Computed values

Calculations on hexagonal perovskite rubidium nickel trichloride (-2.25% (0001) biaxial strain) with r2SCAN meta-GGA (remark: without LO-TO splitting) yield an ω$_{max}$(Γ) of 297 cm-1.

Calculations on LiInSn$_{2}$O$_{6}$ (space group R3) with DFT (PBEsol) yield a mean atomic volume of 12.0 A^3/atom.